DFT results

formula  space group  system  method  remark  result
In2SnS  I-42d  -  r2SCAN  without scattering by electrons  lattice thermal conductivity along the a axis at 300 K from the Boltzmann transport equation with r2SCAN 4.42 W m⁻¹ K⁻¹; κ$_{ph}$(300 K) parallel to b from the Peierls–Boltzmann equation at the r²SCAN level 4.42 W m⁻¹ K⁻¹; r2SCAN BTE lattice thermal conductivity along c at 300 K 4.13 W m⁻¹ K⁻¹; κ$_{L}$ (avg., isotopically pure, 300 K, r2SCAN-BTE) 4.36 W m⁻¹ K⁻¹; lattice thermal conductivity along the most conductive direction at 300 K (BTE, r2SCAN) 4.42 W m⁻¹ K⁻¹
spinel zinc gallium oxide  -  temperature: 300, grain: 20, mass of: Ga, mass: 27.0  Boltzmann equation in the hybrid HSE06, with Ga's mass set to 27  -  κ$_{C}$/(κ$_{P}$ + κ$_{C}$) at T = 300 K (phonon BTE, HSE06, mass substitution on one element) 4.38 %; four-phonon scattering fraction for heat-carrying phonons at 300 K (BTE, HSE06, one element's mass changed) 3.1 %; phonon mean free path at 50% cumulative lattice thermal conductivity at 300 K (BTE, HSE06, one element's mass changed) 102.3 nm; κ$_{L}$ along a at 300 K (HSE06 BTE, one element's mass changed) 23.63 W m⁻¹ K⁻¹; lattice thermal conductivity along the b axis at 300 K from the Boltzmann transport equation in HSE06 with the atomic mass of one element changed 23.63 W m⁻¹ K⁻¹; κ$_{ph}$ parallel to c at 300 K from the Peierls–Boltzmann equation at the HSE06 level, with one element assigned a different mass 23.63 W m⁻¹ K⁻¹